## Li2IrSb (P4/nmm, #129)
r2SCAN results
cell volume per atom: 16 Å³ per atom

## AgCr2Se3Br (R-3m, #166)
PBE results
cell volume per atom: 23 Å³ per atom